First-principles data

formula	symmetry	theory	remark	E_f [eV/atom]
NbRu₂Pt	P4/mmm	SCAN+rVV10	-	-0.55
Ta₂NbGe₂	P4/mbm	LDA	doubtful: it includes the strain energy of another functional's geometry	-0.37